crystal  case  method  remark  result
4H-carborundum  defect pair of a Mg dopant on a Si site and an O dopant on a C site, lowest-energy configuration for each charge state  DFT-HSE06  not checked against measurements  Ω_rel for q = -1 with E_F at the valence-band maximum 7.3 Å3; relaxation volume ΔV_rel of the -1 charge state, Fermi energy at the conduction band edge 6.9 Å3; formation energy shift per percent of tensile biaxial (001) strain, q = -1, at E_F = E_V -108 meV/%; strain derivative of the defect formation energy for uniaxial stress along [100] (tensile strain positive), charge state -1, E_F at the VBM, minimum over defect orientations -52 meV/%; strain coefficient of the formation energy (tension positive) for uniaxial loading along [100] with free lateral relaxation, most positive over orientations, charge -1, Fermi level at E_V -24 meV/%
gallium monoarsenide (GaAs)  defect pair of a Se dopant on an As site and a vacant Ga site, lowest-energy configuration for each charge state  DD-r²SCAN  -  Ω_rel for q = -2 with E_F at the valence-band maximum -12.1 Å3; relaxation volume ΔV_rel of the -2 charge state, Fermi energy at the conduction band edge -48.6 Å3; formation energy shift per percent of tensile biaxial (001) strain, q = -2, at E_F = E_V 65 meV/%; strain derivative of the defect formation energy for uniaxial stress along [110] (tensile strain positive), charge state -2, E_F at the VBM, minimum over defect orientations 30 meV/%; strain coefficient of the formation energy (tension positive) for uniaxial loading along [110] with free lateral relaxation, most positive over orientations, charge -2, Fermi level at E_V 33 meV/%